1. orthorhombic Au₃Sn (Cmcm, No. 63): DFT-PBEsol density of states within about 0.4 eV of the Fermi level 0.397 states/eV per atom
2. orthorhombic AlPt₅ (Cmmm, No. 65): DFT-r2SCAN lattice constant a 3.897 Å, lattice constant b 11.73 Å, lattice constant c 3.920 Å
3. Ag3SiF7 (Cm): DFT-PBEsol lattice constant a 8.634 Å, lattice constant b 7.078 Å, lattice constant c 5.797 Å
4. (110)-oriented tetragonal Sc₄ZnZr surface (P4/mmm, No. 123), 6.8 Å slab: r²SCAN+D3(BJ)-ATM work function 3.25 eV